MnAu₆Zn₂ (space group C2/m, no. 12)
functional: r²SCAN
NN Mn–Au separation: 2.67 Å
NN Au–Zn separation: 2.68 Å

MnAsO4 (space group Pnc2)
functional: HSE
computed energy band gap: 2.01 eV

BaHgBe2F8 (space group C2/m)
functional: r²SCAN
NN Be–F separation: 1.54 Å
NN Hg–F separation: 2.21 Å
NN Ba–F separation: 2.64 Å

MgIrIn2 (space group Cmcm)
functional: r²SCAN
average volume per atom: 20.3 Å^3/atom